crystal & space group & theory & V/N [Å³ per atom] \\
\hline
Mn-Pt-Ni compound MnPt₄Ni₅ & P4/m, no. 83 & PBEsol & 13 \\
barium iridium palladium oxide BaIrPdO₆ & P312, no. 149 & PBEsol & 15 \\